First-principles data

- ordered ZrGe0.5Si0.5O4 (space group #82), ε_[110] = +2.4%, uniaxial: HSE06@PBE calculated E_gap 5.87 eV
- Al2NiCo (space group #10), biaxial ε∥ = -1.5%, (010) plane: GGA-PBEsol near-Fermi-level density of states (DOS, window half-width ≈ 0.2 eV) 0.712 states/eV per atom, average electron speed at the Fermi level 3.440 10⁵ m/s, spin polarization P close to the Fermi level -24.04 %, largest local spin magnetic moment μ_spin 0.484 Bohr magnetons, strain energy per atom 5.227 meV per atom, average in-plane normal stress (+ tensile, − compressive) -4.617 GPa
- Ti2SrPbO6 (space group #123): SevenNet-0 (machine-learned potential) formation enthalpy -2.76 eV atom⁻¹
- PbSi3Ge4 (space group #115): MACE-MPA-0 (machine-learned potential) G_VRH 25.13 GPa, Young's modulus (Voigt–Reuss–Hill average) 65.73 GPa, elastic stiffness constant C11 100.3 GPa, elastic stiffness constant C12 30.31 GPa, elastic stiffness constant C13 43.69 GPa, elastic stiffness constant C33 78.18 GPa
- ordered In0.5Ga0.25Al0.25P0.5As0.5 (space group #1): GGA-PBE energy relative to the Pm ordering with 62% unlike pairs 0.650 meV per atom
- ScBiO3 (space group #161), -1.5% equibiaxial strain in (0001), other strain components zero: mBJ calculated direct band gap 4.013 eV
- AuMnP (space group #189): rev-vdW-DF2 calculated E_gap 0.00 eV
- zinc-blende GaP (space group #216): PW91 calculated E_gap 1.54 eV [expt.: band gap 2.25 eV (zincblende, 300 K)]